PBEsol run on La2Zr3Zn2 (R3m), (11-20) surface, 5.1 Å film finished: surface energy = 1.18 J/m2
r2SCAN run on MgZn4Se4Te (Cm), (010) surface, 8.2 Å film finished: surface energy = 0.40 J/m2
PET-OMat-S (machine-learned potential) run on Pd4Ni2Ge2Si (Amm2), (010) surface, 5.4 Å film finished: surface energy = 1.42 J/m2
MS2 run on (010)-oriented Al5 As3 Sb2 surface (Cm), film 6.2 angstroms in thickness (remark: doubtful: it includes the strain energy of another functional's geometry) finished: surface energy = 0.81 J/m2
rMS-RPBEl run on francium sodium bromide (Fr₂Na₃Br₅) (C2/m), (010) surface plane, film 9.3 angstroms in thickness (remark: doubtful: it includes the strain energy of another functional's geometry) finished: surface energy = 0.12 J/m2
SOGGA run on (001)-oriented intermetallic NbSn₂ surface (I4/mmm), film 18.5 angstroms in thickness (remark: doubtful: it includes the strain energy of another functional's geometry) finished: surface energy = 1.27 J/m2
r2SCAN run on (010)-oriented intermetallic Co₆GaAl₅ surface (Cmmm), film 18.0 angstroms in thickness finished: surface energy = 2.38 J/m2
PBEsol run on (110)-oriented Ge1 Mo1 O4 surface (I4₁md), film 6.8 angstroms in thickness finished: surface energy = 0.83 J/m2